Simulation summary

rev-vdW-DF2 run on amorphous SiO2 with 4.1 OH per nm², band of the O-C stretch of CH3 bonded to O (one mode per cell) at the reacting site after the step O-H* + SiMe3(OMe) → O-SiMe2(OMe)* + CH4, 1.5 nm² cell (remark: such values missed their lab check in r2SCAN+rVV10; one small patch, and a learned potential made the glass; the product may have lower forms) finished: ν̃_harm = 1023 cm^-1
GGA-PBEsol run on clean Mo(110) surface, band of the skeletal bend at CH bonded to two C and Ru (the lower in wavenumber of 2 such; 2 modes per cell) at the reacting site after the step RuCp2 → Ru(C5H5)* + C5H5*, 1.1 nm² cell (remark: such values missed their lab check in r2SCAN+rVV10; the product may have lower forms) finished: harmonic freq. (intensity-weighted avg.) = 565 cm^-1
GGA-PBEsol run on amorphous Al₂O₃ with 7.2 OH/nm², band of the bend of OH bonded to two Al (the highest in wavenumber of 3 such; 2 modes per cell) at the reacting site before the step O-H* + HfCl4 → O-HfCl3* + HCl, 1.1 nm² cell (remark: such values missed their lab check in r2SCAN+rVV10; one small patch, and a learned potential made the glass; other bonds also changed, which the equation doesn't show) finished: harmonic freq. (intensity-weighted avg.) = 1060 cm^-1
GGA-PBEsol run on clean Ru(0001) surface, band of the Ru-F stretch of F bonded to Ru and W (mixed with the Ru-W stretch of W bonded to four F and three Ru; one mode per cell) at the reacting site before the step WF4* → WF3* + F* (earlier: WF6 dissociates at its bond to F, then the fragment gives F to the face), 1.0 nm² cell (remark: such values missed their lab check in r2SCAN+rVV10) finished: ν̃_harm = 304 cm^-1
r2SCAN+rVV10 run on 4H-SiC(0001), with one OH on each top Si atom, band of the O-H stretch of hydrogen-bonded OH bonded to Si (11 modes per cell) at the reacting site before the step O-H* + HfCl4 → O-HfCl3* + HCl, 1.0 nm² cell (remark: an idealized termination) finished: harmonic freq. (intensity-weighted avg.) = 3641 cm^-1, harmonic frequency with H replaced by D = 2651 cm^-1
rev-vdW-DF2 run on β-Si₃N₄(0001) with 6.0 OH/nm² and 6.0 NH/nm², band of the bend of OH bonded to Si (mixed with the antisymmetric Si-N stretch of NH bonded to two Si; Si-O stretch of OH bonded to Si; 9 modes per cell), 1.5 nm² cell (remark: such values missed their lab check in r2SCAN+rVV10) finished: harmonic freq. (intensity-weighted avg.) = 992 cm^-1
HSE06 at r2SCAN's lattice run on cubic In₂O₃, beryllium-for-indium substitution, charge -1, C1 symmetry, local vibrational mode: the highest of 3 found about its light atoms, mainly a stretch of O-Be (remark: its lab check passed, but had no case like this) finished: ν_harm = 789 cm^-1
rev-vdW-DF2 run on bare (-111) surface of monoclinic HfO₂, band of the symmetric C-H stretch of CH3 bonded to Si (the higher in wavenumber of 2 such; one mode per cell) at the reacting site after the step SiMe2(NMe2)2 → SiMe2(NMe2)* + NMe2*, 1.3 nm² cell (remark: such values missed their lab check in r2SCAN+rVV10; the product may have lower forms) finished: ν̃_harm = 2936 cm^-1